Computed values

compound	system	method	remark	initial-state ΔBE(O 1s) vs. the O mean in the defect-free film [eV]	initial-state O 1s core-level binding energy shift relative to the same atom in the defect-free structure [eV]
amorphous oxide with a metal composition of In:Ga:Zn = 3:1:2	O atom (bonded to 2 In and 2 Ga; 3.34 Å from the defect) at an O vacancy with one H 3.6 Å away (charge -1; as H on metal; the missing O was bonded to 3 In and 1 Ga; the metals nearest to the vacant site are Zn at 1.5 Å, Ga at 1.6 Å, In at 2.5 Å, Zn at 2.8 Å and Zn at 3.5 Å)	r²SCAN	not checked against measurements; a learned potential made the glass; it may ionize in a larger cell; metals trap two of the electrons, and in HSE06 such forms are almost never as stable as charge +1; without the cell's charged background, about 0.2 eV higher per unit of positive charge; with the core hole its sign may differ	-0.13	-0.23
amorphous InGaZnO4 (cooled at 3 K/ps)	O atom (bonded to 3 In and 1 Ga; 3.27 Å from the defect) at an O vacancy with one H 2.3 Å away (charge -1; as H on metal; the missing O was bonded to 2 In and 1 Ga; the metals nearest to the vacant site are Ga at 1.4 Å, In at 1.8 Å, In at 2.2 Å, Ga at 3.3 Å and Zn at 3.5 Å)	r²SCAN	not checked against measurements; a learned potential made the glass; metals trap two of the electrons, and in HSE06 such forms are almost never as stable as charge +1; without the cell's charged background, about 0.2 eV higher per unit of positive charge; with the core hole its sign may differ	0.08	-0.14
amorphous GaZnO_x (Ga/Zn = 1/5)	O atom (bonded to 4 Zn; 3.69 Å from the defect) at an O vacancy with one H 2.6 Å away (charge -1; as H on metal; the missing O was bonded to 1 Ga and 2 Zn; the metals nearest to the vacant site are Zn at 1.4 Å, Zn at 1.5 Å, Zn at 1.8 Å, Ga at 2.5 Å and Zn at 2.9 Å)	r²SCAN	not checked against measurements; a learned potential made the glass; it may ionize in a larger cell; metals trap two of the electrons, and in HSE06 such forms are almost never as stable as charge +1; without the cell's charged background, about 0.2 eV higher per unit of positive charge; with the core hole its sign may differ	-0.28	0.01
amorphous In-Ga-Zn oxide (In:Ga:Zn = 5:1:6)	O atom (bonded to 2 In and 2 Zn; 3.62 Å from the defect) at interstitial H (charge +1; as a hydroxyl; nearest metals Zn at 2.5 Å, Zn at 2.5 Å, Zn at 2.5 Å, Zn at 2.6 Å and Zn at 2.8 Å)	r²SCAN	not checked against measurements; a learned potential made the glass; includes a lasting rearrangement of the glass; without the cell's charged background, about 0.2 eV higher per unit of positive charge; with the core hole its sign may differ	-0.05	0.12